Calculated properties

Within transition-state theory on r2SCAN+rVV10, the reaction O-H* + Ru(EtCp)2 → O-Ru(EtCp)* + EtCpH (Ru(EtCp)2 = bis(ethylcyclopentadienyl)ruthenium) at a full inhibitor layer of 3-hexyne (bound by hexyne + H* → C6H11*; 3.1 per nm²), less one molecule per cell, on TiN(111) with a full monolayer of O at the next-layer N lattice sites and 1/3 ML H bonded to O (1.62 nm² periodic slab, gas held at 10 Pa) (remark: not checked against measurements; a higher saddle may lie on the way; no saddle was found; the products lie above the transition state; with estimated vibrations) is found to have a decadic logarithm of the reaction probability per incident molecule at 250 °C of -19.8.